theta-aluminium oxide (C2/m), Mg_Al–F_O center, charge +1, spin 1/2, on the O site with 3 Al at a mean 1.83 Å and the Al site with 6 O at a mean 1.93 Å, about C1 symmetry, nucleus: Al with 6 O at 1.87 to 1.98 Å, 1.98 Å from the atom with the most spin by HSE06 hybrid DFT (remark: HSE06, which gave the structure, may spread the hole too far; the isotropic part lacks core polarization) -> isotropic ²⁷Al hyperfine coupling a -15.0 MHz, axial ²⁷Al hyperfine coupling b (A∥ = a + 2b) 1.00 MHz
AlN(10-10) surface with each top-layer Al capped by one NH2 and each top-layer N by one H, band of the scissor of NH2 bonded to Al (mixed with the scissor of NH2 bonded to Hf; 4 modes per cell) at the reacting site before the step N-H* + N-Hf(NH2)3* → (N)2Hf(NH2)2* + NH3 (earlier: HfCl4 binds at N-H and loses Cl as HCl, then NH3 replaces the grafted group's Cl with NH2, releasing HCl (three times)), A_cell = 0.9 nm² by rev-vdW-DF2 (remark: not checked against measurements) -> infrared intensity (per cell, field normal to the surface) 40 km/mol
wurtzite ZnO (P63mc), Ag on Zn's site next to Al on Zn's site, charge +1, C1 symmetry, local vibrational mode: the highest of 8, mainly a stretch of O-Al by r2SCAN meta-GGA (remark: its lab check passed, but had no case like this) -> harmonic wavenumber 751 cm-1, harmonic wavenumber (¹⁸O in place of ¹⁶O at an O 1.75 Å from the defect's Al) 727 cm-1
Zn_5 on O-terminated TiN(111), O filling every site of the next N layer, adsorbed without reacting with the surface by DFT (PBEsol) (remark: the same calculation in r2SCAN+rVV10 missed its lab check; a larger cell may hold a lower, longer shape; an idealized termination) -> energy of the heaped or upright form less the flat-lying form -0.13 eV
reaction N2* → 2 N* on Si-terminated tetragonal WSi2(112) precovered with 14.5 Si per nm², lateral cell area: 1.24 nm² by harmonic transition-state theory on optB88-vdW//rev-vdW-DF2 (remark: the same calculation in rev-vdW-DF2 missed its lab check on clean surfaces' barriers; the barrier may be far too high, as the path may not begin at the reactant's lowest pose; the search may have missed a lower arrangement of the layer) -> log10 of the backward rate constant in s⁻¹ (300 °C, per site at unit coverages) -22.1, log10 of the reaction probability per collision from the gas (300 °C) -8.8
reaction Mo(C2H5)Cp2Cl* → Mo(C2H4)Cp2Cl* + H* on Mo(110) by RPBE//rev-vdW-DF2 (remark: an adsorbate's ring lies on the surface, and has nearly left its metal; the barrier may be far too high, as the path may not begin at the reactant's lowest pose) -> activation barrier from the adsorbed reactant 0.62 eV
CH2C(O)CHCCH adsorbed on the Al/Ru-terminated RuAl(110) surface by rev-vdW-DF2 -> net Bader charge on the adsorbate -1.72 e, work function change on adsorption (one adsorbate per 1.01 nm²) -0.44 eV, highest harmonic wavenumber of the adsorbate 3105 cm-1
aqueous H2O2/F⁻ oxidation of the Si-H bond, with Si(SiH3)2F-H as a cluster model of silicon, 3 additional explicit water molecules, 1 M preassociated etchant, stepwise oxidation by ωB97M-V/C-PCM//B3LYP-D4 (remark: this method missed its lab check; no saddle was found, so a constrained structure stands in for it) -> Gibbs energy of the first transition state relative to the separated reactants (Si-O forms and H transfer, 25 °C) 29.7 kJ/mol
amorphous InGaZnO4 of low density (4.75 g/cm³), O atom (of a hydroxyl; neighbours Ga at 2.05 Å (which has 5 O), Zn at 2.15 Å (4 O), In at 2.33 Å (5 O); H at 0.972 Å; 0.97 Å from the defect) at interstitial H (charge +1; as a hydroxyl; nearest metals Ga at 2.4 Å, Zn at 2.6 Å, In at 2.7 Å, Ga at 3.2 Å and Zn at 3.3 Å), 1 eV broadening, energy scale calibrated to ZnO's measured peak by LAK with a full core hole on r²SCAN geometries (remark: such values missed their lab check; a learned potential made the glass; includes a lasting rearrangement of the glass) -> onset of the O K-edge absorption (where the cross-section reaches 0.25 Mb) 533.47 eV, centroid of the O K-edge absorption (over 528 to 548 eV) 539.02 eV, peak energy of the O K-edge absorption (1st of 2 peaks) 536.2 eV, peak energy of the O K-edge absorption (2nd of 2 peaks) 539.2 eV
RuTi (Pm-3m), dissolved Be, rich limits set by the pure elements or spontaneous vacancies, ignoring other compounds by r2SCAN meta-GGA (remark: this method missed its lab check; may not be converged with the cell's size; this route is in doubt) -> equilibrium activation energy of diffusion by Ti vacancies, from its most stable site (Ru-rich) 5.18 eV, equilibrium activation energy of diffusion by Ti vacancies, from its most stable site (Ti-rich) 8.05 eV
CO-precovered (3.6 nm⁻²), Si-terminated CoSi2(111) with adsorbed SiHI2, lateral cell area: 1.12 nm² by optB88-vdW//rev-vdW-DF2 (remark: the same calculation in rev-vdW-DF2 missed its lab check on clean surfaces; an adsorbed state may be short-lived) -> change in adsorption energy from the clean surface (positive if weaker) 0.29 eV
reaction Rh(MeCp)(chd)* → Rh(MeCp)* + chd* on Rh(111) precovered with 7.6 O per nm², 1.57 nm² cell, chd: 1,3-cyclohexadiene by r²SCAN+rVV10//rev-vdW-DF2 (remark: the same calculation in rev-vdW-DF2 missed its lab check on clean surfaces' barriers; the layer has a lower arrangement that the search missed; the search may have missed a lower arrangement of the layer; any barrier to entering the layer is left out; DFT didn't follow the whole path; the slab's lower magnetic state isn't used) -> energy of the transition state relative to the gas-phase reactant -0.66 eV
In-Ga-Zn oxide (amorphous, 3:2:1 metal atomic ratio), O atom (of a hydroxyl; neighbours Ga at 2.04 Å (which has 5 O), In at 2.19 Å (6 O), In at 2.27 Å (4 O); H at 0.983 Å; 0.98 Å from the defect) at interstitial H (charge -1; as a hydroxyl; nearest metals Ga at 2.5 Å, Ga at 2.6 Å, Ga at 2.6 Å, In at 2.8 Å and In at 2.8 Å) by HSE06 on r²SCAN geometries (remark: such values missed their lab check; a learned potential made the glass; it may ionize in a larger cell; metals trap two of the electrons, and in HSE06 such forms are almost never as stable as charge +1; includes a lasting rearrangement of the glass) -> quadrupole coupling C_Q of ¹⁷O -5.05 MHz, field-gradient asymmetry η 0.37
bare monoclinic HfO2(-111), ordered monolayer of the phosphonic acid C6H2F5O3P (R-PO(OH)2 → RPO3H* + H*, R = pentafluorophenyl, H* on a surface anion) by optB88-vdW on rev-vdW-DF2 geometries (remark: not checked against measurements; a small difference, which magnifies errors; at one density or more, protons moved, so the layer isn't quite the equation's product) -> reaction energy per added molecule (on going from 2.29 to 3.44 per nm², negative if favourable) -3.1 eV
H-passivated Si(100)-2×1 (one H on every dimer atom) after H-to-Br exchange at an areal density of 5.1 nm⁻², recoil ejection of SiBr from the surface, whole SiBr group kicked along the outward surface normal, 3 Si–Si bonds to the surface, group's Si atom 2.08 Å below the topmost atom, 1.18 nm² cell, 0 K by r²SCAN+rVV10 on r²SCAN geometries (remark: the same calculation in r2SCAN missed its lab check on differences between elements' cohesive energies) -> frozen-atom removal energy (to take neutral SiBr far away with every atom frozen) 6.52 eV
near-interface V_Al, Si3N4 on the polar faces of Al0.25Ga0.75N, at 5.8 Å into Al0.25Ga0.75N off interface 1, the Al0.25Ga0.75N (0001) metal-polar face bordering Si3N4, with bonds to 4 N by HSE06 hybrid DFT (remark: one site in one model) -> net spin moment (charge state -1) 2 μB, shortest distance across the vacancy, N-N (charge state -1) 3.45 Å, largest Hirshfeld spin of one atom, on N (charge state -1) 0.74 μB
Ti-for-Al substitution at the Σ11 (113)[1-10] STGB of L1₂-ordered Al3Sc, segregant areal density 0.9 nm^-2 by r2SCAN meta-GGA -> shortest Ti-Al distance 2.91 Å, shortest Ti-Sc distance 2.93 Å, Bader charge of the Ti solute 0.60 e, expansion normal to the boundary, relative to the clean one 0.03 Å
wurtzite GaN (P63mc), Mn on Ga's site next to O on N's site, charge +1, spin 2, about Cs symmetry, nucleus: Ga with 4 N at 1.94 to 1.95 Å, 3.11 Å from the atom with the most spin, mean of 2 alike by r²SCAN on HSE06 geometries -> quadrupole coupling eQVzz/h of ⁶⁹Ga 4.87 MHz, net spin on the atom (in its Voronoi cell) 0.012 electrons
In-Ga-Zn oxide (amorphous, 4:1:1 metal atomic ratio), Zn atom (bonded to 4 O; to 5 O without the defect; 3.56 Å from the defect) at two interstitial H from a split H2 (charge 0; as one H on metal and a hydroxyl; the metals nearest to either H are In at 1.8 Å, In at 2.6 Å, In at 2.6 Å, In at 2.6 Å and In at 2.7 Å) by r2SCAN meta-GGA (remark: not checked against measurements; a learned potential made the glass; with the core hole its sign may differ) -> initial-state Zn 1s binding-energy shift (relative to its element's mean in the defect-free film) 0.55 eV, initial-state Zn 1s binding-energy shift (relative to the same atom without the defect) 0.04 eV
In-Ga-Zn oxide (amorphous, 2:1:3 metal atomic ratio), O atom (bonded to 2 In, 1 Ga and 1 Zn; 2.78 Å from the defect) at an O vacancy holding one H (charge +1; as H on metal; the missing O was bonded to 1 In, 1 Ga and 1 Zn; nearest metals Zn at 1.9 Å, In at 2.2 Å, In at 3.0 Å, Zn at 3.1 Å and Zn at 3.1 Å) by r2SCAN meta-GGA (remark: such values missed their lab check; a learned potential made the glass; includes a lasting rearrangement of the glass; the sign means little, as η is near 1) -> quadrupole coupling C_Q of ¹⁷O 1.74 MHz, field-gradient asymmetry η 0.97
α-cristobalite SiO2(101) with 4.9 single Si-OH groups per nm², reaction O-SiH3* + H2O2 → O-SiH2(OH)* + H2O (oxidant's insertion; following O-H* + SiH3(NiPr2) → O-SiH3* + HNiPr2; the grafted Si is bonded to one O of the surface), lateral cell area of 1.63 nm² by transition-state theory on r²SCAN+rVV10 (remark: not checked against measurements) -> log10 of the rate constant of crossing the barrier in s⁻¹ (from the adsorbed state, 100 °C) 3.4, log10 of the rate constant of crossing the barrier in s⁻¹ (from the adsorbed state, 200 °C) 5.1
the reaction CH3C(CH3)NCHCH2* → CH3C(CH3)NCHCH* + H* on Al-terminated Ni2Al3(10-11) by rev-vdW-DF2 -> C-H distance in the transition state (breaking bond) 1.71 Å, magnitude of the transition state's imaginary frequency (rigid slab) 1015 cm-1, net Bader charge on the adsorbate in the transition state -2.33 e, zero-point correction to the forward barrier -0.21 eV
ScAl (Pm-3m), isolated 1.43 nm thick (110) slab, 6-monolayer film, J ∥ [1-10], 300 K by RPBE on rescaled r²SCAN geometries (remark: not checked against measurements) -> ballistic conductance per width (Fermi level shifted by -0.2 eV) 7.08 G₀/nm, ballistic conductance per width (Fermi level shifted by -0.1 eV) 6.64 G₀/nm, ballistic conductance per width (Fermi level shifted by +0.1 eV) 7.23 G₀/nm, ballistic conductance per width (Fermi level shifted by +0.2 eV) 8.43 G₀/nm
corundum-type gallia, Li_Ga center, growth conditions Δμ_Li = 0 eV and Δμ_Ga = 0 eV, measured from the elemental solids or gases by r²SCAN with HSE06 band edges + a polaron self-interaction correction (remark: not checked against measurements) -> formation energy with Fermi level at valence band top (charge -1) 5.49 eV
HfZrO4 (Pc), vacancy of O next to a vacancy of O, on the O site with 2 Hf + 2 Zr neighbours at a mean 2.19 Å and the O site with 2 Hf + 2 Zr neighbours at a mean 2.19 Å, net spin 0 μB at charge 0 and 1 μB at charge -1, in a metastable form at charge 0 by DD-r²SCAN (remark: one charge is never the lowest (negative U); such values missed their lab check) -> vertical emission energy if radiative (electron capture at charge 0) 0.30 eV, vertical photoionization energy (electron release from charge -1) 1.75 eV
amorphous In-Ga-Zn oxide (In:Ga:Zn = 3:1:2), In atom (bonded to 6 O; 3.78 Å from the defect) at two interstitial H from a split H2 (charge 0; as one H on metal and a hydroxyl; the metals nearest to either H are Zn at 1.6 Å, Zn at 1.9 Å, Ga at 2.3 Å, Zn at 2.5 Å and In at 2.7 Å) by r2SCAN meta-GGA (remark: such values missed their lab check, which had only other elements; a learned potential made the glass; includes a lasting rearrangement of the glass) -> quadrupole coupling C_Q of ¹¹⁵In -125 MHz, field-gradient asymmetry η 0.74
gas-phase protolysis NbH3Cp2 + HCOOH → NbH2(HCOO)Cp2 + H2 by transition-state theory with Eckart tunneling on ωB97M-V//ωB97X-D3(BJ) (remark: this method missed its lab check on rates) -> log10 of the rate constant in cm³ molecule⁻¹ s⁻¹ (100 °C, high-pressure limit) -27.1, log10 of the rate constant in cm³ molecule⁻¹ s⁻¹ (200 °C, high-pressure limit) -24.3, log10 of the rate constant in cm³ molecule⁻¹ s⁻¹ (300 °C, high-pressure limit) -22.4, log10 of the rate constant in cm³ molecule⁻¹ s⁻¹ (400 °C, high-pressure limit) -21.0
V_O defect in amorphous In-Si-Zn oxide, In/Si/Zn = 3/1/2 by HISS (remark: a learned potential made the glass; not checked against measurements; leaves out sites that trap nothing; some of its traps are shallow in r2SCAN, and may ionise in a larger cell) -> standard deviation over sites of the transition level (+2/0) 0.54 eV, standard deviation over sites of the transition level (+2/0, after any downhill hop at each charge) 0.45 eV, standard deviation over sites of the transition level (+2/0, with both charges kept at one site) 0.60 eV
Fe_i in amorphous InGaZnO4, charge state q = +3, arithmetic mean over cells by r2SCAN meta-GGA (remark: a learned potential made the glass) -> Bader charge of Fe (at the transition state of migration) 1.75 e, net spin moment (at the transition state of migration) 5 μB, distance from Fe to its nearest atom (at the transition state of migration) 1.82 Å, strain energy of the glass (at the transition state of migration) 6.58 eV
RhSi (rhodium monosilicide) (Pnma), Ru diffusion via vacancies, substitutional on the Rh site, paired with a Rh vacancy, b < a < c setting, chemical potentials limited by the elemental phases or spontaneous vacancy formation, competing compounds neglected by PBEsol on r²SCAN geometries (remark: the same calculation in r2SCAN missed its lab check; diffusion in real samples may be far faster) -> activation energy of diffusion with equilibrium vacancies (Rh-rich) 5.72 eV, activation energy of diffusion with equilibrium vacancies (Si-rich) 3.95 eV
germanium-I, C_Ge–Bi_Ge center, at the measured lattice, charge 0, spin 1/2, about C3v symmetry, nucleus: Ge with 4 Ge at 2.44 to 2.46 Å, 3.65 Å from the atom with the most spin, mean of 3 alike by PBEsol on HSE06 geometries (remark: the isotropic part lacks core polarization) -> isotropic ⁷³Ge hyperfine coupling a -9.13 MHz, axial ⁷³Ge hyperfine coupling b (A∥ = a + 2b) -0.38 MHz
β-trisilicon tetranitride, P_Si center, under the most favourable growth conditions for the dopant, Δμ_P = 0 eV and Δμ_Si = -1.6 eV relative to the elemental phases by r²SCAN with HSE06 band edges (remark: an unsure finite-size correction; not checked against measurements) -> formation energy with Fermi level at valence band top (charge -4) 23.01 eV, formation energy with Fermi level at valence band top (charge -5) 28.37 eV